Calculated properties

## non-crystalline InGaZnO4, Zn atom (bonded to 4 O; 3.31 Å from the defect) at interstitial H (charge +1; as a hydroxyl; nearest metals Ga at 2.3 Å, Ga at 2.4 Å, Zn at 2.6 Å, Zn at 2.6 Å and Ga at 2.9 Å)
r²SCAN results
remark: such values missed their lab check; a learned potential made the glass
zinc-67 quadrupolar coupling C_Q: -13.4 MHz
EFG tensor asymmetry: 0.59